Computed values

| Crystal | Space group | System | Method | Remark | Result |
|---|---|---|---|---|---|
| hexagonal FeCoAl | P6_3/mmc, hexagonal | - | r²SCAN | - | DOS within ~0.2 eV of EF 0.662 states/eV per atom; near-EF spin polarization -44.94 %; largest local spin magnetic moment μ_spin 2.772 Bohr magnetons |
| MgMnZn2N | P4/mmm | on the lattice of MgMnNi2N | LDA | - | DOS within ~0.2 eV of EF 0.593 states/eV per atom; near-EF spin polarization -10.35 %; largest local spin magnetic moment μ_spin 1.060 Bohr magnetons |
| tetragonal NbW4Mo5 | P4/mmm, tetragonal | - | GGA-PBEsol | doubtful | DOS within ~0.2 eV of EF 0.602 states/eV per atom |
| hexagonal Ti2TaCu6 | P6/mmm, hexagonal | at p = 3 GPa | TM | - | DOS within ~0.2 eV of EF 0.478 states/eV per atom |
| tetragonal Cr8Ir | I4/mmm, tetragonal | +3% uniaxial deformation along [001], cell otherwise fixed | MVS | - | DOS within ~0.2 eV of EF 1.022 states/eV per atom |
| tetragonal BaSrMg2Si2 | P4mm, tetragonal | - | LDA | - | DOS within ~0.2 eV of EF 0.100 states/eV per atom |
| IrAl8 | I4/mmm | -1.5% biaxial strain in the (110) plane | HSE | - | DOS within ~0.2 eV of EF 0.366 states/eV per atom; energy difference ΔE with respect to the unstrained lattice 4.672 meV per atom; direction-averaged in-plane stress σip (positive for tension) -3.512 GPa |
| trigonal Ag2Cu3In5 | P3m1, trigonal | in the unit cell of Ni2Cu3In5 | r²SCAN | doubtful | DOS within ~0.2 eV of EF 0.313 states/eV per atom |
| tetragonal BaZn3Si | P4/nmm, tetragonal | - | r2SCAN+rVV10 | - | DOS within ~0.2 eV of EF 0.396 states/eV per atom |
| trigonal Hf3ScBi2As2 | P3m1, trigonal | - | WC | - | DOS within ~0.2 eV of EF 0.511 states/eV per atom |
| rhombohedral Sc4PtAu2Ga | R-3m, rhombohedral | - | r2SCAN+rVV10 | - | DOS within ~0.2 eV of EF 0.596 states/eV per atom |
| cubic Tl2WBr6 | Fm-3m, cubic | -3% (111) biaxial strain, out-of-plane dimension fixed | LDA | - | DOS within ~0.2 eV of EF 0.981 states/eV per atom |
| trigonal Au2In2Sb | P-3m1, trigonal | biaxial ε∥ = +2%, (0001) plane | r2SCAN+D3(BJ) | - | DOS within ~0.2 eV of EF 0.394 states/eV per atom |
| tetragonal YTi2N3 | I4/mmm, tetragonal | biaxial ε∥ = -1%, (001) plane | GGA-PBEsol | doubtful: the average over energy may be far from the value at the Fermi level itself, and can even change the other way | DOS within ~0.2 eV of EF 0.396 states/eV per atom |
| tetragonal CoAu2Ni2 | I4mm, tetragonal | - | r²SCAN | - | DOS within ~0.2 eV of EF 0.871 states/eV per atom; near-EF spin polarization -63.41 %; largest local spin magnetic moment μ_spin 2.013 Bohr magnetons |
| Hf4Nb4Mo | I4/mmm | +2.4% uniaxial strain along [100] | r²SCAN | - | DOS within ~0.2 eV of EF 1.391 states/eV per atom; energy difference ΔE with respect to the unstrained lattice 4.666 meV per atom; uniaxial stress σ (positive in tension) 3.473 GPa |